DFT results

| crystal | space group | case | method | remark | result | observed |
|---|---|---|---|---|---|---|
| Mo2As2P | Cm | - | HSE06 | - | cell volume per atom 16.4 A^3/atom | - |
| NaYCoWO6 | P21 | neutral Y-on-Na antisite, 40-atom cell, from the pure elements | PBEsol | - | energy of formation -3.31 eV | - |
| tetragonal Au$_2$InAl$_3$ | #115 | germanium on the indium site (Ge$_{In}$), 1 in every 4 substituted | AM05 | - | electronic DOS in a window of about ±0.4 eV centered on the Fermi energy 0.284 states/eV per atom | - |
| YMn3Al2Ga2O12 | C2/m, no. 12 | - | r2SCAN | not the ground state | Voigt–Reuss–Hill shear modulus 126.6 GPa; VRH-averaged elastic modulus E 320.2 GPa; largest local spin magnetic moment μ$_{spin}$ 3.471 μB; formation energy referenced to the Im$\bar{3}$ phases of YMn$_3$Al$_4$O$_{12}$ and YMn$_3$Ga$_4$O$_{12}$ 3.761 meV atom⁻¹; Hill-averaged Poisson ratio 0.265; v$_L$ (polycrystal) 8.446 km/s | - |
| orthorhombic Sr$_2$OTe (010) | #63 | 14.6-Å-thick slab | HSE06 | - | specific surface energy 0.50 J m⁻² | - |
| trigonal HgP$_2$ | #164 | neutral antisite phosphorus on the mercury sublattice (P$_{Hg}$), 27-atom cell, P-rich growth conditions | PET-MAD-S 1.6 (machine-learned potential) | doubtful: it includes the strain energy of another functional's geometry | energy of formation 1.35 eV | - |
| monoclinic MgHg$_5$SeTe$_5$ | #8 | - | PBEsol | - | Voigt–Reuss–Hill shear modulus 13.54 GPa; VRH-averaged elastic modulus E 36.67 GPa; Hill-averaged Poisson ratio 0.354 | - |
| orthorhombic Fe$_{14}$CoGe | #65 | neutral iron vacancy (V$_{Fe}$) (site 1 of 6), 32 atoms per supercell, pure elements as reference | r2SCAN | - | energy of formation 2.28 eV | - |
| monoclinic Ru$_3$Co$_3$Ni$_2$Al$_4$ (100) | #10 | 18.2-Å-thick slab | HSE06 | doubtful: it includes the strain energy of another functional's geometry | specific surface energy 2.02 J m⁻² | - |
| tetragonal Ti$_2$Nb$_2$CN$_3$ (110) | #123 | 6.5-Å-thick slab | MACE-MPA-0 (machine-learned potential) | - | specific surface energy 1.31 J m⁻² | - |
| tetragonal FrInO$_2$ (110) | #122 | 15.7-Å-thick slab | r2SCAN+rVV10 | - | CBM depth below vacuum 2.98 eV | - |
| triclinic GaAl$_4$BP$_6$ | #1 | neutral phosphorus vacancy (V$_{P}$) (site 4 of 6), 24 atoms per supercell, pure elements as reference | PBEsol | - | energy of formation 3.14 eV | - |
| SrIn2O4 | Fd-3m | - | PBEsol | - | Voigt–Reuss–Hill shear modulus 30.36 GPa; VRH-averaged elastic modulus E 84.24 GPa; C$_{11}$ 142.9 GPa; C$_{12}$ 115.3 GPa; C$_{44}$ 51.10 GPa; Hill-averaged Poisson ratio 0.387 | - |
| cubic USi$_3$ | #221 | yttrium on the uranium site (Y$_{U}$), 1 in every 8 substituted | PBEsol | - | ΔE$_{sub}$ 0.44 eV | - |
| orthorhombic Zr$_2$Zn$_3$ | #43 | - | PBEsol | - | ΔE$_f$ -0.26 eV atom⁻¹ | - |
| gamma-TeO$_2$ | #19 | hydrogen on the oxygen site (H$_{O}$) (next to 1 Te), 1 in every 16 substituted | DSH | - | theoretical widest DOS gap near the Fermi level E$_F$ 1.922 eV; theoretical gap between the highest occupied and lowest unoccupied levels 1.898 eV; total magnetic moment per cell 1 μB; largest local spin magnetic moment μ$_{spin}$ 0.409 μB | undoped TeO2 (α, P41212): optical gap 3.75 eV |